Task: estimate the r2SCAN molecular dynamics result for the recoil ejection of Hf from the surface of clean (-111) surface of monoclinic HfO2 (kick 25° from the outward normal at a random open azimuth to the Hf atom, which has 6 Hf-O bonds to the surface and lies 0.91 Å below the highest atom, 1.31 nm² cell at 0 K, one trajectory after a recoil of 28.91 eV, the departing fragment being the kicked atoms with any ligands that hung on them, less any that have broken away) (remark: may be off, as the trajectory didn't conserve energy well).
Answer: greatest force pulling the departing fragment back 9.63 eV/Å and rise of the departing fragment at the greatest force 2.91 Å